Simulation summary

With r2SCAN on HSE06 geometries, we obtain for N on O's site next to a vacancy of La in hexagonal La2O3 in P-3m1 (charge +1, spin 1/2, on the O site with 4 La at a mean 2.39 Å, about C1 symmetry) a net spin on all the La atoms of 0.03 electrons, a net spin on all the N atoms of 0.64 electrons and a net spin on all the O atoms of 0.33 electrons.